ZrOsTe in F-43m | r²SCAN | computed E_gap: 0.4 eV
orthorhombic Sn12Ge11OsO48 in Cmmm | B3LYP | computed E_gap: 1.8 eV
monoclinic Pr3SiBr5 in C2/m | HSE06 (remark: 4f levels left out) | computed E_gap: 1.6 eV
Zn4CrON4 in I-4 | HSE06 | computed E_gap: 2.3 eV
cubic Ga24In7SbP32 in P-43m | r2SCANh | computed E_gap: 0.6 eV
triclinic BiIn15Ba24P32 in P1 | HSEsol | computed E_gap: 1.2 eV
rhombohedral Mo2Sb2O11 in R32 | HSE06 | computed E_gap: 4.6 eV
hexagonal lithium niobite in P63/mmc | HSE06 | computed E_gap: 2.5 eV
triclinic V4Al3NiO16 in P1 | r2SCAN+U | computed E_gap: 0.8 eV
trigonal Mo2Li6Te3Se4 in P312 | HSE06 | computed E_gap: 1.0 eV
tetragonal AlGaAgLiS4 in I-4 | HSE06 | computed E_gap: 3.5 eV
monoclinic CuAcTeSe in P21/c | HSE06 | computed E_gap: 1.4 eV